| formula | case | functional | remark | result |
|---|---|---|---|---|
| interstitial oxygen near the interface between amorphous SiO2 and the underlying amorphous InGaZnO4 | in a-InGaZnO4, 6.2 Å from interface 2, bonded to 1 In, 1 O and 1 Zn for q = +2, to 2 Ga, 1 In and 1 Zn for q = -2 | TASK | one site in one model; a metastable level in HSE06; the defect moves or rebonds away from this site; the same calculation in HSE06 missed its lab check | (0/-1) charge transition level above the a-InGaZnO4 VBM 1.10 eV |
| V_O defect in the interface region of a-Al2O3 on a-InGaZnO4 | at a depth of 1.4 Å in amorphous Al2O3 from interface 2 | DFT-HSE06 | one site in one model; a metastable level; this method missed its lab check | (+1/0) charge transition level above the a-InGaZnO4 VBM 2.61 eV |